DFT results

r²SCAN run on SrAgZn₂Sn in Imm2 finished: mean atoms-in-molecules (AIM) basin volume for Sr = 20.1 Å3, mean atoms-in-molecules (AIM) basin volume for Ag = 24.0 Å3, mean atoms-in-molecules (AIM) basin volume for Zn = 19.9 Å3, mean atoms-in-molecules (AIM) basin volume for Sn = 30.2 Å3